zinc-blende GaSb (space group F-43m), Te on Sb's site, charge +1, no free-carrier scattering, 1e20 defects/cm³ by r2SCAN + T-matrix and Boltzmann transport (remark: this method missed its lab check on dopants that give free carriers) → lattice thermal conductivity at 300 K (with only the defect's mass change) 36.2 W/(m K)
boron nitride (space group F-43m), interstitial F, 1×10²⁰ cm⁻³ of defects in the +1 charge state, neglecting phonon-carrier scattering by r2SCAN + T-matrix and Boltzmann transport (remark: this method missed its lab check on dopants that give free carriers; the defect's scattering is probably a little low) → lattice thermal conductivity at 300 K (free paths limited by boundaries to 20 nm) 57.8 W/(m K), lattice thermal conductivity at 300 K (free paths limited by boundaries to 100 nm) 148 W/(m K), lattice thermal conductivity at 300 K (free paths limited by boundaries to 1000 nm) 286 W/(m K)
zinc blende silicon carbide, Ag at the Si position, charge q = 0, 2S = 3 by r2SCAN + T-matrix and Boltzmann transport (remark: this method missed its lab check; leaves out scattering by the defect's spin or reorientation; may not be converged in the phonon mesh) → lattice thermal conductivity at 300 K (1e17 defects/cm³) 500 W/(m K), lattice thermal conductivity at 300 K (1e18 defects/cm³) 476 W/(m K), lattice thermal conductivity at 300 K (1e19 defects/cm³) 390 W/(m K), lattice thermal conductivity at 300 K (1e20 defects/cm³) 204 W/(m K)
indium gallium zinc oxide (space group R3m), Zr at the Ga position, orientationally averaged, ordered configuration, 1×10²⁰ cm⁻³ defects in the +1 charge state, without scattering by free carriers by r2SCAN + T-matrix and Boltzmann transport (remark: this method missed its lab check on dopants that give free carriers; the real, disordered material conducts heat much less well) → lattice thermal conductivity at 300 K (with only the defect's mass change) 24.6 W/(m K)